We ran ωB97X-D3(BJ) on the product complex of the gas-phase protolysis TaH3Cp2 + N2H4 → TaH3(NH2NH)Cp + CpH (multiplicity: singlet) and found that its Ta-C distance (bond that the reaction breaks) is 4.25 Å, its Ta-C Mayer bond order (bond that the reaction breaks) is 0.00, its H-N distance (bond that the reaction breaks) is 2.93 Å, its H-N Mayer bond order (bond that the reaction breaks) is 0.00, its Ta-N distance (bond that the reaction forms) is 1.99 Å and its Ta-N Mayer bond order (bond that the reaction forms) is 1.52. When the vapor-phase ligand metathesis of TaF5 with Ga(CH3)3 giving Ta(CH3)F4 and Ga(CH3)2F is calculated with ωB97X-D3(BJ), the Ta-C distance (new bond in the first product) is 2.12 Å, the Ta-C Mayer bond order (new bond in the first product) is 1.10, the Hirshfeld charge on the Ta in the first product is 0.94 e, the Ga-F distance (new bond in the second product) is 1.78 Å, the Ga-F Mayer bond order (new bond in the second product) is 0.93 and the Hirshfeld charge on the Ga in the second product is 0.59 e. When the gas-phase ligand exchange TaH3Cp2 + Zn(C2H5)2 → TaH2(C2H5)Cp2 + ZnH(C2H5) is calculated with ωB97X-D3(BJ), the Ta-C distance (new bond in the first product) is 2.29 Å, the Ta-C Mayer bond order (new bond in the first product) is 0.98, the Hirshfeld charge on the Ta in the first product is 0.33 e, the Zn-H distance (new bond in the second product) is 1.54 Å, the Zn-H Mayer bond order (new bond in the second product) is 0.94 and the Hirshfeld charge on the Zn in the second product is 0.41 e.